Simulation summary

1. GaS (space group R-3m): LDA (VWN) (remark: doubtful: it includes the strain energy of another functional's geometry) relative total energy (P63/mmc phase taken as zero) 6.27 meV atom⁻¹
2. orthorhombic BaH2 (space group Pnma): DFT-PBE relative total energy (P63/mmc phase taken as zero) -22.62 meV atom⁻¹